- gas-phase ligand exchange Ti(N(CH3)2)2Cl2 + AlH3 → TiH(N(CH3)2)Cl2 + AlH2(N(CH3)2): r2SCAN-D4//ωB97X-D3(BJ) (remark: not checked against measurements) molar reaction enthalpy Δ_rH at T = 298 K 34.4 kJ/mol
- addition reaction MoO2I2 + SiH2Cl2 → MoO(SiH2ClO)ClI2 in the gas phase: r2SCAN-D4//ωB97X-D3(BJ) (remark: not checked against measurements) molar reaction enthalpy Δ_rH at T = 298 K -17.5 kJ/mol
- bimolecular gas-phase exchange TiI4 + Zn(C2H5)2 → Ti(C2H5)I3 + Zn(C2H5)I: CCSD(T)//ωB97X-D3(BJ) (remark: not checked against measurements) molar reaction enthalpy Δ_rH at T = 298 K -25.9 kJ/mol
- the gas-phase abstraction In(CH3)3 + Cl → In(CH2)(CH3)2 + HCl: ωB97M-V//ωB97X-D3(BJ) molar reaction enthalpy Δ_rH at T = 298 K -12.4 kJ/mol, ΔG of reaction at 100 °C and 1 bar -22.9 kJ/mol, ΔG of reaction at 200 °C and 1 bar -26.4 kJ/mol, ΔG of reaction at 300 °C and 1 bar -29.9 kJ/mol, ΔG of reaction at 400 °C and 1 bar -33.5 kJ/mol
- gas-phase reaction PH2(NCO) → PH + HNCO: ωB97M-V//PBE0-D3(BJ) (remark: not checked against measurements) ΔH(298 K) of reaction 216.4 kJ/mol, ΔG_r at 298 K and 1 bar 175 kJ/mol, ΔG_r at 500 K and 1 bar 146 kJ/mol, ΔG_r at 700 K and 1 bar 116 kJ/mol
- the gas-phase reaction WOF4 → WOF3 + F: rev-vdW-DF2//PBE0-D3(BJ) enthalpy change for the reaction at 298 K 573.0 kJ/mol
- gas-phase protolysis MoOCl4 + (CH3)2NNH2 → MoO(CH3N(CH3)NH)Cl3 + HCl: PW6B95-D3(BJ)//ωB97X-D3(BJ) (remark: the same calculation in ωB97M-V missed its lab check on transition metals' reaction enthalpies) molar reaction enthalpy Δ_rH at T = 298 K -66.7 kJ/mol
- gas-phase reaction SnMe3(NEtMe) → SnMe3(NHMe) + C2H4: PBE0-D3(BJ) (remark: not checked against measurements) ΔH(298 K) of reaction 92.1 kJ/mol, reaction entropy at 298 K and 1 bar 176 J/(mol K)
- gas-phase reaction Sc(Me-amd)Cp2 → ScHCp2 + CH3NC(CH3)NCH2, Me-amd: N,N'-dimethylacetamidinate: ωB97M(2)//PBE0-D3(BJ) (remark: not checked against measurements) enthalpy change for the reaction at 298 K 332.7 kJ/mol
- bimolecular gas-phase exchange WOF4 + Si2H6 → WH(O)F3 + SiH3SiH2F: PW6B95-D3(BJ)//ωB97X-D3(BJ) (remark: not checked against measurements) molar reaction enthalpy Δ_rH at T = 298 K 16.8 kJ/mol
- the gas-phase reaction InH2Cl → InH + HCl: CCSD(T)//PBE0-D3(BJ) (remark: not checked against measurements) ΔH(298 K) of reaction 113.0 kJ/mol
- gas-phase reaction HfCl3(OEt) → HfHCl3 + MeCHO: r2SCAN-D4//PBE0-D3(BJ) (remark: not checked against measurements) ΔH(298 K) of reaction 271.4 kJ/mol
- gas-phase reaction Al(dmap)Cl2 → AlCl2 + dmap, dmap: 1-dimethylamino-2-propoxide: rev-vdW-DF2//PBE0-D3(BJ) (remark: not checked against measurements) enthalpy change for the reaction at 298 K 521.4 kJ/mol
- gas-phase reaction RuCp2 + H2O → RuCp(OH) + CpH: r2SCAN-D4//PBE0-D3(BJ) (remark: not checked against measurements) ΔH(298 K) of reaction 256.9 kJ/mol
- gas-phase reaction AlMeCl2 + H2O → AlCl2(OH) + CH4: ωB97M-V//PBE0-D3(BJ) (remark: not checked against measurements) ΔH(298 K) of reaction -120.9 kJ/mol, ΔG_r at 298 K and 1 bar -117 kJ/mol, ΔG_r at 500 K and 1 bar -115 kJ/mol, ΔG_r at 700 K and 1 bar -113 kJ/mol
- the gas-phase reaction SiH2Br2 + H2O → SiH2Br(OH) + HBr: PBE0-D3(BJ) ΔH(298 K) of reaction -3.8 kJ/mol, reaction entropy at 298 K and 1 bar 7 J/(mol K)
- gas-phase reaction MoH2Cp2 + Si(O)(OSiH3)2 → MoH(OSiH(OSiH3)2)Cp2, second reactant: a molecular model of a silanone, which is an Si=O; surface modeled: silica: ωB97M-V//ωB97X-D3(BJ) (remark: not checked against measurements) molar reaction enthalpy Δ_rH at T = 298 K -201.6 kJ/mol, ΔG of reaction at 100 °C and 1 bar -127.2 kJ/mol, ΔG of reaction at 200 °C and 1 bar -107.2 kJ/mol, ΔG of reaction at 300 °C and 1 bar -87.5 kJ/mol, ΔG of reaction at 400 °C and 1 bar -67.9 kJ/mol
- gas-phase reaction IrHF4 → IrF3 + HF: PBE0-D3(BJ) (remark: not checked against measurements; spin-orbit coupling is treated only roughly; a ground state's spin is unsure) ΔH(298 K) of reaction 38.9 kJ/mol, reaction entropy at 298 K and 1 bar 153 J/(mol K)
- gas-phase reaction SnMe3(vinyl) → SnHMe3 + C2H2: ωB97M-V//PBE0-D3(BJ) (remark: not checked against measurements) ΔH(298 K) of reaction 158.0 kJ/mol, ΔG_r at 298 K and 1 bar 119 kJ/mol, ΔG_r at 500 K and 1 bar 90 kJ/mol, ΔG_r at 700 K and 1 bar 61 kJ/mol
- the gas-phase addition Nb((CH3)3CN)(N(CH3)2)3 + H2O → Nb((CH3)3CNH)(N(CH3)2)3(OH): ωB97M-V//ωB97X-D3(BJ) (remark: not checked against measurements) molar reaction enthalpy Δ_rH at T = 298 K -58.8 kJ/mol, ΔG of reaction at 100 °C and 1 bar -0.7 kJ/mol, ΔG of reaction at 200 °C and 1 bar 14.6 kJ/mol, ΔG of reaction at 300 °C and 1 bar 29.7 kJ/mol, ΔG of reaction at 400 °C and 1 bar 44.6 kJ/mol
- the gas-phase reaction Ni(EtCp)2 → NiH(EtCp) + cyclo[C(CHCH3)CHCHCHCH]: ωB97M-V//PBE0-D3(BJ) (remark: not checked against measurements) enthalpy change for the reaction at 298 K 263.1 kJ/mol
- silylation channel of the gas-phase SiCl4 + Si2H6 reaction leading to SiH3SiCl3 + SiH3Cl: CCSD(T)//ωB97X-D3(BJ) (remark: not checked against measurements) molar reaction enthalpy Δ_rH at T = 298 K -1.7 kJ/mol
- addition reaction MoOCl3 + NH3 → Mo(NH2)(OH)Cl3 in the gas phase: PW6B95-D3(BJ)//ωB97X-D3(BJ) (remark: not checked against measurements) molar reaction enthalpy Δ_rH at T = 298 K -2.9 kJ/mol
- gas-phase conversion of IrF6 to Ir(NH2NH)F5 via protonolysis by N2H4 with release of HF: PBE0-D3(BJ)//ωB97X-D3(BJ) (remark: the same calculation in ωB97M-V missed its lab check on transition metals' reaction enthalpies; spin-contaminated; strong spin-orbit coupling is left out) molar reaction enthalpy Δ_rH at T = 298 K -225.5 kJ/mol
- gas-phase reaction TaCl4 → TaCl3 + Cl: r2SCAN-D4//PBE0-D3(BJ) (remark: a ground state's spin is unsure) enthalpy change for the reaction at 298 K 433.8 kJ/mol
- gas-phase reaction SiHMe(OEt)2 + HF → SiHF(OEt)2 + CH4: PBE0-D3(BJ) ΔH(298 K) of reaction -144.1 kJ/mol, reaction entropy at 298 K and 1 bar 1 J/(mol K)
- bimolecular gas-phase exchange SiBr4 + AlH(CH3)2 → SiHBr3 + Al(CH3)2Br: PW6B95-D3(BJ)//ωB97X-D3(BJ) (remark: not checked against measurements) molar reaction enthalpy Δ_rH at T = 298 K -91.2 kJ/mol
- gas-phase reaction PH2I → PH + HI: CCSD(T)//PBE0-D3(BJ) (remark: not checked against measurements) ΔH(298 K) of reaction 229.9 kJ/mol
- gas-phase reaction Al(CH3CH(CH3)O)(C2H5)2 → Al(C2H5)2 + CH3CH(CH3)O: CCSD(T)//PBE0-D3(BJ) (remark: not checked against measurements) enthalpy change for the reaction at 298 K 499.2 kJ/mol
- gas-phase reaction cyclo[C(CH3)CH2CH2CH2CH] → cyclo[C(CH3)CHCH2CHCH] + H2: RPBE//PBE0-D3(BJ) (remark: not checked against measurements) enthalpy change for the reaction at 298 K 80.7 kJ/mol
- gas-phase reaction AlH3(N(CH3)3) → AlH2(N(CH3)3) + H: ωB97M-V//PBE0-D3(BJ) in PySCF (remark: not checked against measurements) enthalpy change for the reaction at 298 K 380.9 kJ/mol
- gas-phase reaction Al(NHMe)3 → AlH(NHMe)2 + HN=CH2: ωB97M-V//PBE0-D3(BJ) (remark: not checked against measurements) ΔH(298 K) of reaction 177.4 kJ/mol, ΔG_r at 298 K and 1 bar 130 kJ/mol, ΔG_r at 500 K and 1 bar 96 kJ/mol, ΔG_r at 700 K and 1 bar 63 kJ/mol